Computed values

Sc₂MnTeO₈ (Cmmm), Se_Te defect, 1 of 4 replaced by PBEsol → calculated largest eigenvalue gap in the neighborhood of the Fermi level 0.295 eV, calculated electronic gap between occupied and empty levels 0.295 eV
Cs2UO4 (Cmmm) by r2SCAN+SOC → calculated largest eigenvalue gap in the neighborhood of the Fermi level 1.833 eV, calculated electronic gap between occupied and empty levels 1.833 eV